Simulation summary

Calculations on Ca3Ir4Ge4 [I-43m, #217] with r2SCAN meta-GGA yield a net magnetic moment μ of 0.00 μ_B/atom.

With r2SCAN meta-GGA, we obtain for the (01-11) surface of Fe2Co3Ge [P-3m1] a surface formation energy of 2.39 J/m2.

Calculations on SrLaMgRuO6 [Pc, #7] with time-dependent r2SCAN yield a position of the main maximum of −Im(1/ε) in TD-DFT of 31.2 eV.

With r2SCAN+rVV10, we obtain for Hg3BeTe4 [P-43m, #215] (remark: without LO-TO splitting) a maximum zone-center phonon frequency (no LO-TO splitting) of 394 1/cm.

Calculations on CuAu-type AgInS2 with AMSET without the carriers' screening of phonons (r2SCAN's bands fitted to HSE06's, with spin-orbit coupling) yield an n-type carrier mobility at 600 K computed with AMSET of 117 cm²/Vs, an n-type PF_max at 600 K calculated with AMSET of 4.4 μW/(cm K²), a Seebeck coefficient calculated with AMSET at 600 K and an electron concentration of 10¹⁹ cm⁻³ of -175 uV/K, a zT_max (n-type, 600 K, assumed κ_lat) of 0.22, a μe (AMSET, 600 K, second-best axis) of 122 cm²/Vs and an electron POP scattering rate at 600 K (undoped crystal) of 74.5 per ps.

Calculations on ordered AlTe0.5Se0.5 [P-6m2, #187] with G0W0 with spin-orbit coupling yield a theoretical band gap of 1.99 eV.

With r2SCAN+rVV10, we obtain for chalcopyrite CdSiAs2 [I-42d] a bulk modulus B of 71 GPa.

With HSEsol, we obtain for Cs2P3 [Fmmm, #69] a theoretical band gap of 1.38 eV.

With r2SCAN+rVV10, we obtain for Nb4GaC3 [P63/mmc, #194] an E_form of -0.68 eV/atom.

With r2SCAN+U, we obtain for YCoO3 [Pnma] a bulk modulus B of 219 GPa.

Calculations on Cr2GaC MAX phase [P63/mmc] with DFT (PBEsol) yield a direction-averaged CLTE (PBEsol, full QHA, T = 300 K) of 9.6 ppm/K and an absolute ratio of negative- to positive-Grüneisen mode contributions to thermal expansion at 300 K (PBEsol) of 0.00 %.

Calculations on Hf3Sb [I-4, #82] with r2SCAN, with independent particles yield an optical constant k of the film at 365 nm of 2.24 and a real part of the film's complex refractive index at 365 nm of 2.45.

With Boltzmann equation in r2SCAN, we obtain for Cu2CdSiSe2S2 [C2, #5] a fractional contribution of intermode tunnelling to κph at T = 300 K from the phonon Boltzmann equation in r2SCAN of 2.97 %, a lattice thermal conductivity anisotropy ratio κ_max/κ_min at 300 K (BTE, r2SCAN) of 1.21, a lowest principal lattice thermal conductivity at 300 K from the phonon Boltzmann equation with r2SCAN force constants of 2.92 W m⁻¹ K⁻¹, an average frequency-normalised phonon linewidth at 300 K (Boltzmann transport, r2SCAN) of 3.40 % and a r2SCAN BTE lattice thermal conductivity at 300 K, averaged over x, y and z of 3.28 W m⁻¹ K⁻¹.

With r2SCANh, we obtain for ZnBeO2 [Pna21] a theoretical Eg (direct) of 4.52 eV, a mass density of 4.94 g/cm^3 and an energy relative to competing phases of 28 meV/atom.

With r2SCAN meta-GGA, we obtain for MgRu2Sb [Fm-3m, #225] a cell volume per atom of 15.3 Å3/atom.

With r2SCAN meta-GGA, we obtain for Ta2Nb3Mo2(21-37) surface [R-3m, #166] a WF of 3.80 eV.